Simulation summary

α-Al2O3, Ir_Al center, charge +3, spin 3/2, about C3 symmetry, nucleus: Ir with 6 O at 1.87 to 1.94 Å, part of the defect and with the most spin
functional: DD-PBE0 on HSE06 geometries
net spin on the atom (in its Voronoi cell): 1.622 electrons

clean (110) surface of InP, etch step *InCl + HCl(g) → *InCl-Cl + H (on 1 P), where Cl is shared with In (HCl splitting its H-Cl bond; once the site has reacted with 1 HCl), 1.47 nm² cell
functional: ωB97M-V//r²SCAN+rVV10
remark: not checked against measurements
adsorption energy before reaction (negative if bound): -0.67 eV